When Ru3SeS5 (space group P2_1, no. 4) is calculated with hybrid DFT (HSE06), the calculated smallest direct band-gap energy Eg,dir is 1.65 eV and the bandgap calculated with spin–orbit coupling (SOC) is 1.54 eV.
When ReTi4Sc3N8 (space group Cm, no. 8) is calculated with DFT (r2SCAN), the average volume per atom is 10.1 A^3/atom.
We ran DFT (r2SCAN) on Ir2PtO6 (space group P4_2/mnm, no. 136) and found that its largest site-resolved magnetic moment is 0.28 Bohr magnetons, its Js is 0.17 T, its magnitude of the spin polarisation P at the Fermi energy is 16 % and its energy gain of the FM state over the most stable alternative spin configuration is 4 meV per magnetic atom.
When Sc8HfB12N2F (space group P-3m1) is calculated with DFT (PBEsol), the ρ is 4.82 g/cm3, the energy relative to the most stable decomposition products is 25 meV/atom and the N(EF) is 0.29 per eV per atom.
We ran hybrid DFT (HSE06) on V2AgKO6 (space group C2/c, no. 15) and found that its calculated smallest direct band-gap energy Eg,dir is 3.47 eV and its bandgap calculated with spin–orbit coupling (SOC) is 3.41 eV.
We ran DFT (r2SCAN) on the (01-1) surface of In4Sn3O12 (space group P-1) and found that its surface energy is 1.09 J m⁻².
We ran DFT (r2SCAN) on ZnCa3O4 (space group P2/m, no. 10) and found that its average volume per atom is 13.4 A^3/atom.
We ran DFT (r2SCAN) on a (010) slab of ScCoLa2O6 (space group P2_1/c, no. 14) (spin-unpolarized) and found that its surface energy is 1.46 J m⁻².
When ZnH2 (space group I-42d, no. 122) is calculated with r²SCAN+rVV10, the total magnetic moment per atom is 0.00 μ_B/atom.
When the (001) surface of Mo3NiB3 (space group Cmcm) (no spin) is calculated with DFT (r2SCAN), the work function φ is 4.66 eV.
We ran r²SCAN+rVV10 on CuCdOHCl2 (space group P-3m1, no. 164) and found that its bulk modulus B0 is 30 GPa.
When HfBaSi3O9 (space group P6_3, no. 173) is calculated with DFT (r2SCAN), the ρ is 4.29 g/cm3, the energy relative to the most stable decomposition products is 24 meV/atom and the energy of cohesion is 6.72 eV atom⁻¹.